{"formula": "wurtzite GaN", "sg": "P63mc", "case": "Cd on Ga's site next to Fe on Ga's site, charge 0, spin 2, about C1 symmetry, nucleus: Ga with 4 N at 1.93 to 1.95 Å, 3.23 Å from the atom with the most spin", "xc": "DFT-HSE06", "CQ(⁶⁹Ga) [MHz]": 11.1, "quadrupolar asymmetry parameter ηQ": 0.62, "local spin population from Voronoi analysis [electrons]": 0.016, "s contribution to the site's PAW-sphere spin magnetisation [electrons]": 0.005, "Np↑ − Np↓ in the atom's PAW sphere [electrons]": 0.013}